First-principles data

HSE06 gives Rb2TlBr3 (010) in Immm (thickness t = 10.1 Å) a computed band gap of 4.73 eV.

r2SCAN predicts that Zr4RuAlC2 (11-20) in P-6m2 (thickness t = 6.5 Å) has a computed band gap of 0.00 eV.

HSE06 gives Sc2Pd3Sn2 (11-20) in R3m (thickness t = 11.3 Å) a computed band gap of 0.00 eV.

HSE06 predicts that a slab model of the (10-10) surface of Y3PtIn3Sn2 (thickness: approx. 13 Å, indexing: ordered cell, substitution: Si for outermost Sn) has a computed band gap of 0.00 eV.

LDA gives the (11-20) surface of CdS in R3m (8.2 Å film) a computed band gap of 1.63 eV. Experiment gives bulk CdS (phase not stated) a band gap of 2.4 eV (bulk crystal).

HSE06 gives the (110) surface of Sc2SbTe in P4/mmm (8.7 Å film) a computed band gap of 0.00 eV.

SG4 predicts that Mg3La4Ge in P4/mmm has a computed band gap of 0.00 eV.

HSE06 predicts that a slab model of the (100) surface of Zr2Ge (ca. 10 Å thick, outermost zirconium exchanged for hafnium) has a computed band gap of 0.00 eV.